Calculated properties

r²SCAN gives intermetallic Ti₂NbCo₈Al [#69] an a-axis length of 6.900 Å, a lattice parameter b of 7.315 Å, a unit cell dimension c of 22.20 Å, a theoretical density of 8.147 g/cm3, a mean NN distance of 2.474 Å and a minimum first-shell coordination distance d_min of Nb of 2.448 Å.